[DFT (PBEsol)] SrCd2S3 [Cmmm, No. 65]: a-axis length = 5.172 Å, lattice constant b = 14.88 Å, length of lattice vector c = 3.933 Å, D_calc = 4.483 g/cc, mean nearest-neighbour distance = 2.615 Å
[PBE+D3(BJ)] CdSnO2 [Imma]: a-axis length = 5.553 Å, lattice constant b = 5.832 Å, length of lattice vector c = 8.421 Å, D_calc = 6.409 g/cc, mean nearest-neighbour distance = 2.213 Å
[DFT (PBEsol)] FePtNi2 [Pmma, No. 51], +3% biaxial strain in the (100) plane: a-axis length = 5.135 Å, lattice constant b = 3.649 Å, length of lattice vector c = 5.316 Å, D_calc = 12.28 g/cc, mean nearest-neighbour distance = 2.507 Å, minimum first-shell distance around Pt = 2.568 Å
[DFT (PBEsol)] LiCo2 [P6_3/mmc, No. 194], spins ferromagnetic: a-axis length = 4.664 Å, length of lattice vector c = 7.536 Å, D_calc = 5.838 g/cc, mean nearest-neighbour distance = 2.429 Å
[DFT (PBEsol)] ordered Ge0.5Si0.5O2 [Cmmm, No. 65], +1% biaxial strain in the (001) plane: a-axis length = 6.145 Å, lattice constant b = 6.202 Å, length of lattice vector c = 2.779 Å, D_calc = 5.165 g/cc, mean nearest-neighbour distance = 1.822 Å, minimum first-shell distance around O = 1.803 Å
[DFT (PBE)] ErFe9Si4 [I4/mcm, No. 140]: a-axis length = 7.704 Å, length of lattice vector c = 11.53 Å
[DFT (PBEsol)] InSbSe3 [R3m], at 2 GPa: a-axis length = 4.001 Å, length of lattice vector c = 25.43 Å, D_calc = 6.690 g/cc, mean nearest-neighbour distance = 2.756 Å, minimum first-shell distance around Se = 2.717 Å, largest Se–ligand distance in the first coordination shell = 2.981 Å; vs experimental value: InSbSe3 (α, orthorhombic) at ambient pressure: density = 6.16 g/cm³
[PBE+D3(BJ)] AlB7N6P2 [Cm], at 1.5 GPa: a-axis length = 25.64 Å, lattice constant b = 2.719 Å, length of lattice vector c = 4.784 Å, D_calc = 2.491 g/cc, mean nearest-neighbour distance = 1.532 Å
[DFT (PBEsol)] EuMnCoAs2 [I-4m2], -1.2% uniaxial strain along [110]: a-axis length = 3.906 Å, length of lattice vector c = 10.63 Å, D_calc = 8.510 g/cc, mean nearest-neighbour distance = 2.455 Å, minimum first-shell distance around Eu = 3.110 Å, largest Eu–ligand distance in the first coordination shell = 3.299 Å
[DFT (PBE)] Hf3NbC4 [Pm-3m]: a-axis length = 4.601 Å, D_calc = 11.53 g/cc, mean nearest-neighbour distance = 2.301 Å, minimum first-shell distance around Nb = 2.301 Å, largest Nb–ligand distance in the first coordination shell = 2.301 Å
[PBE+D3(BJ)] InCuP2O6 [C2, No. 5]: a-axis length = 5.185 Å, lattice constant b = 8.961 Å, length of lattice vector c = 5.583 Å, D_calc = 4.426 g/cc, mean nearest-neighbour distance = 1.671 Å, conventional unit-cell parameter β = 103.4 degrees
[DFT (PBEsol)] MgZnW2O8 [P2], -0.5% uniaxial strain along [001]: a-axis length = 4.691 Å, lattice constant b = 5.707 Å, length of lattice vector c = 4.905 Å, D_calc = 7.402 g/cc, mean nearest-neighbour distance = 1.880 Å, minimum first-shell distance around Mg = 2.058 Å